First-principles data

triclinic HgLuNaF6 (P-1); PBE0; net moment 0.00 μB/atom
tetragonal AgAc2O4 (I4/mmm); DFT-r2SCAN; net moment 0.00 μB/atom
cubic ordered Cs0.25Rb0.75F (Pm-3m); DFT-PBE; net moment 0.00 μB/atom
monoclinic MgCa2P2 (P2_1/c); DFT-r2SCAN; net moment 0.00 μB/atom
orthorhombic Ni2Ce4C4N (Pmmm); DFT-r2SCAN (remark: the magnetic order is undecided); net moment 0.09 μB/atom
cubic TlK (Fd-3m); DFT-r2SCAN; net moment 0.00 μB/atom
La2CuPO2 (P63/mmc); DFT-PBE; net moment 0.00 μB/atom
rhombohedral MoRbN2 (R-3m); DFT-PBE; net moment 0.00 μB/atom